DFT results

Q: What does r2SCAN give for an O atom (bonded to 2 In and 1 Ga; 2.67 Å from the defect) at interstitial H (charge -1; as a hydroxyl; nearest metals Ga at 2.5 Å, In at 2.6 Å, Ga at 2.8 Å, In at 2.9 Å and Ga at 2.9 Å) in amorphous In-Ga-O with In:Ga = 1:2 (remark: such values missed their lab check; a learned potential made the glass; metals trap two of the electrons, and in HSE06 such forms are almost never as stable as charge +1; includes a lasting rearrangement of the glass)?
A: The quadrupole coupling C_Q of ¹⁷O is 4.80 MHz and the field-gradient asymmetry η is 0.47.